Calculated properties

SnGeO4 (space group P2/c) by r²SCAN => formation energy per atom -1.8 eV per atom
KYPt2As2 (space group P63/mmc, no. 194) by GGA-PBEsol => formation energy per atom -0.8 eV per atom
LiCu3O2 (space group R-3m, no. 166) by HSE06 => formation energy per atom -0.8 eV per atom
sodium hafnate (space group C2/m, no. 12) by r²SCAN => formation energy per atom -2.8 eV per atom